According to DFT-r2SCAN, C on Si's site next to Zr on Si's site in α-quartz SiO2 in P3221 (charge 0, C1 symmetry, local vibrational mode: the 4th highest of 5, in a phonon gap) (remark: its lab check passed, but had no case like this; the structure may be metastable in r2SCAN) has a harmonic isotopic shift Δν relative to ¹²C on ¹³C labeling of the defect's C atom of -12.0 cm^-1.
At the DFT-r2SCAN level, a pair made of the carbon self-interstitial and boron at the silicon position in 4H-carborundum (4H polytype, charge 0, Cs symmetry, local vibrational mode: the 5th highest of 5, mostly of atoms other than the defect's C and B, in a phonon gap) (remark: its lab check passed, but had no case like this) shows a harmonic isotopic shift Δν relative to ¹²C on ¹³C labeling of a single site 1.52 Å from the C of the defect of -18.9 cm^-1.
According to DFT-r2SCAN, a pair made of hydrogen in an interstitial position and an oxygen-site vacancy in theta-aluminium oxide (charge -1, at a 3-fold site of O, Cs symmetry, local vibrational mode: the 2nd highest of 3) has a H→D isotope shift of the defect's harmonic vibrational frequency of -467.8 cm^-1 and a harmonic frequency ratio r = ω(H)/ω(D) for deuterium substitution of the defect's hydrogen of 1.382.
According to DFT-r2SCAN, a pair made of magnesium at the hafnium position and carbon at the oxygen position in monoclinic hafnium dioxide (charge +2, at a 3-fold site of O, C1 symmetry, local vibrational mode: the 3rd highest of 3) (remark: its lab check passed, but had no case like this; may lie within the host's longitudinal optical band) has a harmonic isotopic shift Δν relative to ¹²C on ¹³C labeling of the defect's C atom of -6.9 cm^-1.
According to DFT-r2SCAN, Sn on Si's site next to interstitial N in diamond cubic Si in Fd-3m (charge 0, Cs symmetry, local vibrational mode: the highest of 3) has an isotopic shift in harmonic frequency on replacing the defect's ¹⁴N with ¹⁵N of -24.1 cm^-1.
At the DFT-r2SCAN level, interstitial N in wurtzite GaN in P63mc (charge 0, Cs symmetry, local vibrational mode: the highest of 4, mainly a stretch of N-N) shows an isotopic shift in harmonic frequency on replacing the defect's ¹⁴N with ¹⁵N of -20.2 cm^-1 and a harmonic mode shift Δν on ¹⁵N labelling of one ¹⁴N site 1.35 Å away from the defect N of -21.6 cm^-1.
According to DFT-r2SCAN, a pair made of hydrogen in an interstitial position and carbon at the oxygen position in m-zirconium oxide (charge +3, at a 3-fold site of O, C1 symmetry, local vibrational mode: the highest of 5, mainly a stretch of C-H) has a H→D isotope shift of the defect's harmonic vibrational frequency of -828.4 cm^-1, a harmonic frequency ratio r = ω(H)/ω(D) for deuterium substitution of the defect's hydrogen of 1.364 and a harmonic isotopic shift Δν relative to ¹²C on ¹³C labeling of the defect's C atom of -8.4 cm^-1.
According to DFT-r2SCAN, antisite nitrogen on the silicon sublattice in beta-trisilicon tetranitride (charge +2, Cs symmetry, local vibrational mode: the 3rd highest of 4, mostly of atoms other than the defect's N, in a phonon gap) (remark: its lab check passed, but had no case like this) has an isotopic shift in harmonic frequency on replacing the defect's ¹⁴N with ¹⁵N of -0.8 cm^-1.